Within optB88-vdW//r²SCAN+rVV10, tetrakis(dimethylamido)hafnium adsorbed on a full inhibitor layer of aniline (bound by aniline → C6H6N* + H*; 1.4 per nm²) on dried amorphous SiO2, with strained, exposed Si and 1.4 free OH per nm² (1.45 nm² cell) (remark: not checked against measurements; one patch of a glass that a learned potential made; the slab has a lower form) is found to have a molecular adsorption energy (negative if bound) of -2.08 eV.
Within transition-state theory on r²SCAN+rVV10, the reaction Ru(tmm)(CO)3 → C7H5O3Ru* + H* (by C-H scission; Ru(tmm)(CO)3 = tricarbonyl(trimethylenemethane)ruthenium) at a full inhibitor layer of pyridine (bound by pyridine → C5H4N* + ½ H2; 4.7 per nm²) on bare W(110) surface (1.48 nm² periodic slab, gas held at 10 Pa) (remark: not checked against measurements; assumes that the H is carried off; from a constrained structure, not a true saddle; the inhibitors move aside, over an unknown barrier; the top may be a constrained point on the way into the layer; with estimated vibrations) is found to have a log10(r_net / s⁻¹) per site at 150 °C, competing reactions neglected of -25.4 and a log10(r_net / s⁻¹) per site at 250 °C, competing reactions neglected of -21.2.